| crystal | symmetry | system | theory | remark | result |
|---|---|---|---|---|---|
| [Ru(C2O4)(OH)(H2O)3] species in an aqueous medium | - | octahedral, doublet, ligand bound by 2 carboxyl O; ligand, in any protonation state: oxalate | ωB97M-V/SMD//B3LYP-D4 with 12 explicit outer waters | - | combined IAO charge of all outer-sphere H2O molecules 0.27 e |
| amorphous HfO2 with 6.7 OH/nm² | - | reaction O-H* + Hf(NEtMe)4 → O-Hf(NEtMe)3* + HNEtMe (Hf(NEtMe)4 = tetrakis(ethylmethylamido)hafnium) at a full inhibitor layer of aniline (bound by aniline + OH* → C6H6N* + H2O; 4.2 per nm²), cell footprint 1.19 nm², gas pressure set to 10 Pa | transition-state theory on ωB97M-V//r2SCAN+rVV10 | not checked against measurements; a surface atom is drawn up, over an unknown barrier; one patch of a glass that a learned potential made; with estimated vibrations | Ea for desorption of the gaseous product (Arrhenius, 250 °C) 0.64 eV; log10 of the rate coefficient for desorption of the gaseous product in s⁻¹ at 250 °C 10.3 |
| a-SiO2 with a Si-CH3 coverage of 4.1 nm⁻² | - | MoOCl4 adsorbed, 1.45 nm² of surface per supercell | r2SCAN+rVV10 | one patch of a glass that a learned potential made; the slab may have a lower form | nearest-neighbour distance from the molecule's Cl to surface Si 3.51 Å; sum of the Bader net atomic charges over the adsorbed molecule -0.02 e |
| elementary step cyclo[CCH2CH2CHCHCH2CH2CH]* + O* -> cyclo[CCCH2CH2CHCHCH2CH2]* + OH* on the Ru(0001) surface | - | - | rev-vdW-DF2 | not checked against measurements | reaction energy with each species adsorbed separately 0.17 eV |
| ZnInGaO4 | R3m | B-for-Ga substitution, 1×10²⁰ cm⁻³ of off-center boron in the +2 charge state, ordered host model, no scattering by free electrons or holes | r2SCAN + T-matrix and Boltzmann transport | this method missed its lab check on dopants that give free carriers; the defect's scattering is probably a little low; the real, disordered material conducts heat much less well | mean phonon-defect scattering rate τ⁻¹ at 0.5 THz from the force-constant perturbation VK alone 0.095 ns⁻¹; mean phonon-defect scattering rate τ⁻¹ at 1 THz from the force-constant perturbation VK alone 1.5 ns⁻¹; mean phonon-defect scattering rate τ⁻¹ at 1.5 THz from the force-constant perturbation VK alone 9.6 ns⁻¹; mean phonon-defect scattering rate τ⁻¹ at 2 THz from the force-constant perturbation VK alone 45 ns⁻¹; mean phonon-defect scattering rate τ⁻¹ at 3 THz from the force-constant perturbation VK alone 94 ns⁻¹; mean phonon-defect scattering rate τ⁻¹ at 4 THz from the force-constant perturbation VK alone 100 ns⁻¹ |
| gaseous CoCl(CO)3 | - | name: tricarbonylchlorocobalt | ωB97M-V//ωB97X-D3(BJ) | a ground state's spin is unsure | weight of Co-centered 3d orbitals in the vertical-ionization hole orbital 64 %; weight of C-centered 2p orbitals in the vertical-ionization hole orbital 12 %; weight of Cl-centered 3p orbitals in the vertical-ionization hole orbital 10 %; weight of O-centered 2p orbitals in the vertical-ionization hole orbital 9 %; rms radius of the hole orbital for vertical ionization 1.5 Å |
| amorphous oxide with a metal composition of In:Ga:Zn = 3:1:2 | - | O atom (bonded to 1 In, 1 Ga and 2 Zn; 2.78 Å from the defect) at an O vacancy (charge 0; the missing O was bonded to 1 In and 3 Zn; nearest metals In at 1.7 Å, Zn at 2.0 Å, Zn at 2.3 Å, Zn at 2.5 Å and Zn at 3.4 Å) | DFT-r2SCAN | not checked against measurements; a learned potential made the glass; it may ionize in a larger cell; with the core hole its sign may differ | O 1s BE shift (initial state only) vs. mean O BE of the defect-free film 0.14 eV; O 1s binding energy shift in the initial-state approximation, relative to the same atom without the defect 0.30 eV |
| bare Cu(111) | - | methoxo(methyl)bis(methylcyclopentadienyl)hafnium adsorbed on a full inhibitor layer of ethanol (bound by EtOH → C2H5O* + ½ H2; 4.7 per nm²), less one molecule per cell,, 1.48 nm² cell, gas at 10 Pa | transition-state theory on r2SCAN+rVV10 | not checked against measurements; the inhibitors move aside, over an unknown barrier; with estimated vibrations | log10 θ_mol,eq (fractional, non-reactive) at 250 °C -6.6 |